{"compound": "perovskite SrHfO₃ (1 V_Sr + 2 H_i, 8-f.u. supercell)", "system": "most stable configuration found, fully relaxed, Pm symmetry, pseudocubic a ≤ b ≤ c, clamped single-domain values at 0 K", "method": "DFT-LDA", "remark": "not checked against measurements", "ΔD/(ε0 ΔE) along a between E = ±1 MV/cm": 26.9, "ΔPa at E = 1 MV/cm (stiffer polarity) [μC/cm²]": 2.26, "energy storage density at 1 MV/cm along the a axis, in the stiffer sense [J/cm³]": 1.13, "a-axis polarisation induced by a field of 1 MV/cm in the more polarisable sense [μC/cm²]": 2.33, "energy-storage density W at E = 1 MV/cm (E ∥ a, softer sense) [J/cm³]": 1.17}
{"compound": "Ruddlesden-Popper form of Ca₃Ti₂O₇", "system": "(001) film at -2% biaxial strain, space group Cmc21, the ideal Ruddlesden-Popper cell's axes a ≤ b, single domain at 0 K and fixed strain", "method": "DFT-LDA", "remark": "the same calculation in r2SCAN+rVV10 missed its lab check; the cell is polar, so this may be a frozen ferroelectric's response", "out-of-plane dielectric constant between fields of ±1 MV/cm": 28.0, "out-of-plane induced polarization at 1 MV/cm [μC/cm²]": 2.39, "energy stored per unit volume at a through-thickness field of 1 MV/cm [J/cm³]": 1.20}
{"compound": "Sc-doped rutile TiO₂ with 2 Sc replacing Ti and 1 O vacancy per 8 formula units", "system": "most stable configuration found, (101)-oriented film coherently strained on RuO₂, P1 symmetry, axes of the ideal rutile cell, monodomain, 0 K, fixed strain", "method": "r2SCAN+rVV10 with PBEsol's Born charges and ε∞", "remark": "this method missed its lab check; undoped rutile TiO2 comes out much too soft", "out-of-plane dielectric constant between fields of ±1 MV/cm": 42.5, "out-of-plane ΔP at 1 MV/cm (stiffer polarity) [μC/cm²]": 3.62, "stored energy density at an out-of-plane field of 1 MV/cm in the stiffer direction [J/cm³]": 1.79}
{"compound": "TiO₂ (structure type: anatase)", "system": "(112) film, -2% epitaxial strain, C2/c phase, ideal anatase axes, a ≤ b, monodomain, at constant strain and T = 0 K", "method": "DFT (PBEsol)", "remark": "the same calculation in r2SCAN+rVV10 missed its lab check", "out-of-plane dielectric constant between fields of ±1 MV/cm": 59.5, "out-of-plane induced polarization at 1 MV/cm [μC/cm²]": 5.18, "energy stored per unit volume at a through-thickness field of 1 MV/cm [J/cm³]": 2.58}
{"compound": "rutile TiO2 with 1 Hf for Ti in 8 formula units", "system": "(110) film at +2% biaxial strain, space group Cm, the ideal rutile cell's axes a ≤ b, single domain at 0 K and fixed strain", "method": "DFT-LDA", "remark": "the same calculation in r2SCAN+rVV10 missed its lab check; functionals disagree on whether it's polar; for one orientation of the dopants; the cell is polar, so this may be a frozen ferroelectric's response; its symmetry isn't settled; undoped rutile TiO2 comes out much too soft", "out-of-plane dielectric constant between fields of ±1 MV/cm": 85.8, "out-of-plane induced polarization at 1 MV/cm [μC/cm²]": 7.51, "energy stored per unit volume at a through-thickness field of 1 MV/cm [J/cm³]": 3.68}
{"compound": "perovskite PbTiO3", "system": "(001) film at -1% biaxial strain, space group P4mm, pseudocubic axes a ≤ b, single domain at 0 K and fixed strain", "method": "r2SCAN+rVV10 with PBEsol's Born charges and ε∞", "remark": "this method missed its lab check; functionals give different space groups; the cell is polar, so this may be a frozen ferroelectric's response", "out-of-plane dielectric constant between fields of ±1 MV/cm": 29.8, "out-of-plane ΔP at 1 MV/cm (stiffer polarity) [μC/cm²]": 2.47, "stored energy density at an out-of-plane field of 1 MV/cm in the stiffer direction [J/cm³]": 1.21}
{"compound": "Sr₄Ti₃O₁₀ in the Ruddlesden-Popper structure with lanthanum on strontium sites and aluminum on titanium sites (1 La and 1 Al in 2 formula units)", "system": "lowest arrangement found, stress-free, space group C2, the ideal Ruddlesden-Popper cell's axes a ≤ b, single domain at 0 K and fixed strain", "method": "DFT-LDA", "remark": "the same calculation in r2SCAN+rVV10 missed its lab check; the soft mode is very sensitive to the pseudopotentials", "ΔD/(ε0 ΔE) along a between E = ±1 MV/cm": 96.4, "induced polarization along the a axis at E = 1 MV/cm [μC/cm²]": 8.44, "energy-storage density W at E = 1 MV/cm (E ∥ a) [J/cm³]": 3.73}
{"compound": "superlattice of alternating rutile TiO₂ and HfO₂ layers in the (101) orientation", "system": "2/1 cation-layer stacking, stress-free P21/c structure, axes of ideal rutile, monodomain, clamped-cell response at 0 K", "method": "DFT (PBEsol)", "remark": "the same calculation in r2SCAN+rVV10 missed its lab check; the rutile cell can't hold a distortion that may lower it; undoped rutile TiO2 comes out much too soft", "cross-plane relative permittivity εr between applied fields of ±1 MV/cm": 91.5, "polarization change ΔP⊥ under 1 MV/cm applied normal to the layers [μC/cm²]": 8.02, "volumetric energy density on charging to 1 MV cm⁻¹ perpendicular to the layer planes [J/cm³]": 4.02}
{"compound": "rutile TiO2 with 2 La for Ti and 1 O vacancy in 8 formula units", "system": "lowest arrangement found, (110) film clamped to the lattice of SnO2, space group P1, the ideal rutile cell's axes a ≤ b, single domain at 0 K and fixed strain", "method": "DFT (PBEsol)", "remark": "the same calculation in r2SCAN+rVV10 missed its lab check; the rutile cell is probably only metastable; the rutile cell is partly reconstructed; functionals disagree on how polar it is; for one orientation of the dopants; undoped rutile TiO2 comes out much too soft", "out-of-plane dielectric constant between fields of ±1 MV/cm": 15.2, "out-of-plane ΔP at 1 MV/cm (stiffer polarity) [μC/cm²]": 1.24, "stored energy density at an out-of-plane field of 1 MV/cm in the stiffer direction [J/cm³]": 0.62}
{"compound": "La/F co-substituted rutile TiO₂ (2 Ti-site La and 2 O-site F per 8 f.u.)", "system": "lowest-energy arrangement identified, unstressed, P1, a ≤ b in the ideal rutile setting, single-domain constant-strain response at 0 K", "method": "DFT (PBEsol)", "remark": "the same calculation in r2SCAN+rVV10 missed its lab check; the rutile cell is partly reconstructed; undoped rutile TiO2 comes out much too soft", "ΔD/(ε0 ΔE) along c between E = ±1 MV/cm": 46.3, "P(1 MV/cm) − P(0) along c in the stiffer sense [μC/cm²]": 3.96, "U_stored (1 MV/cm, E ∥ c, stiffer polarity) [J/cm³]": 1.97, "change in c-axis polarization on applying 1 MV/cm along c with the softer polarity [μC/cm²]": 4.06, "stored energy density at 1 MV/cm along c (softer field polarity) [J/cm³]": 2.04}
{"compound": "(111)-oriented SrTiO₃/LaScO₃ perovskite superlattice", "system": "2 and 2 cation planes in turn, stress-free, space group P1, pseudocubic axes a ≤ b ≤ c, single domain at 0 K and fixed strain", "method": "r2SCAN+rVV10 with PBEsol's Born charges and ε∞", "remark": "this method missed its lab check; the cell is polar, so this may be a frozen ferroelectric's response; omits the quantum motion that keeps real SrTiO3 non-polar", "cross-plane relative permittivity εr between applied fields of ±1 MV/cm": 49.9, "polarization induced by 1 MV/cm (normal to the layers, in the stiffer sense) [μC/cm²]": 4.22, "energy density stored at 1 MV/cm (normal to the layers, in the stiffer sense) [J/cm³]": 2.09, "polarization induced by 1 MV/cm (normal to the layers, in the softer sense) [μC/cm²]": 4.43, "energy density stored at 1 MV/cm (normal to the layers, in the softer sense) [J/cm³]": 2.22}
{"compound": "SrSnO₃ in its perovskite form", "system": "Pnma, relaxed to zero stress, pseudocubic a ≤ b ≤ c, monodomain, T = 0 K, strain held fixed", "method": "DFT (PBEsol)", "remark": "not checked against measurements", "ΔD/(ε0 ΔE) along a between E = ±1 MV/cm": 18.0, "induced polarization along the a axis at E = 1 MV/cm [μC/cm²]": 1.51, "energy-storage density W at E = 1 MV/cm (E ∥ a) [J/cm³]": 0.76}
{"compound": "anatase-phase TiO₂ with 1 Ba substituted for Ti and 1 O atom removed in a cell of 12 formula units", "system": "space group P1, lowest-energy configuration sampled, fully relaxed at zero pressure, a ≤ b in the parent anatase frame, single domain, strain held fixed, 0 K", "method": "DFT-LDA", "remark": "the same calculation in r2SCAN+rVV10 missed its lab check; the anatase cell is partly reconstructed; the cell is polar, so this may be a frozen ferroelectric's response", "effective k value along b over ±1 MV/cm": 40.7, "polarisation response to a 1 MV/cm field along b, in the less polarisable sense [μC/cm²]": 3.46, "dielectric energy density at 1 MV/cm applied in the less easily polarised sense of the b axis [J/cm³]": 1.72, "b-axis polarisation at 1 MV/cm relative to zero field (softer sense) [μC/cm²]": 3.57, "energy storage density at 1 MV/cm along b, in the softer direction [J/cm³]": 1.79}
{"compound": "perovskite (SrTiO₃)_4 containing 1 substitutional Ba at Sr positions", "system": "(111) film at -2% biaxial strain, space group Pm, pseudocubic axes a ≤ b ≤ c, single domain at 0 K and fixed strain", "method": "DFT-LDA", "remark": "the same calculation in r2SCAN+rVV10 missed its lab check; functionals disagree on how polar it is; for one orientation of the dopants; the cell is polar, so this may be a frozen ferroelectric's response; omits the quantum motion that keeps real SrTiO3 non-polar", "out-of-plane dielectric constant between fields of ±1 MV/cm": 249, "out-of-plane ΔP at 1 MV/cm (stiffer polarity) [μC/cm²]": 16.74, "stored energy density at an out-of-plane field of 1 MV/cm in the stiffer direction [J/cm³]": 6.59}
{"compound": "rutile TiO2 with 2 Y for Ti and 1 O vacancy in 8 formula units", "system": "lowest arrangement found, (001) film at 0% biaxial strain, space group Imm2, the ideal rutile cell's axes a ≤ b, single domain at 0 K and fixed strain", "method": "DFT (PBEsol)", "remark": "the same calculation in r2SCAN+rVV10 missed its lab check; undoped rutile TiO2 comes out much too soft", "out-of-plane dielectric constant between fields of ±1 MV/cm": 45.4, "out-of-plane induced polarization at 1 MV/cm [μC/cm²]": 3.93, "energy stored per unit volume at a through-thickness field of 1 MV/cm [J/cm³]": 1.96}
{"compound": "perovskite (SrTiO₃)_8 containing 3 substitutional Ca at Sr positions", "system": "one quasi-random cell, stress-free, space group Pm, pseudocubic axes a ≤ b ≤ c, single domain at 0 K and fixed strain", "method": "DFT-LDA", "remark": "the same calculation in r2SCAN+rVV10 missed its lab check; the perovskite cell's tilts and polarity may come from its cation order; the cell is polar, so this may be a frozen ferroelectric's response; omits the quantum motion that keeps real SrTiO3 non-polar", "ΔD/(ε0 ΔE) along a between E = ±1 MV/cm": 173, "induced polarization along the a axis at E = 1 MV/cm [μC/cm²]": 15.20, "energy-storage density W at E = 1 MV/cm (E ∥ a) [J/cm³]": 6.23}